Calculated properties

Task: estimate the r2SCAN meta-GGA result for an SnS-type monolayer of SnSiSSe (Si and Se above, Sn and S below) (in a form with the polar displacement turned along the zigzag axis, on the polar form's lattice) (remark: not checked against measurements; the gap closes away from the polar form, so it's sensitive to the k-mesh).
Answer: relative energy E_rel with the polar configuration as reference 736.54 meV per 4-atom cell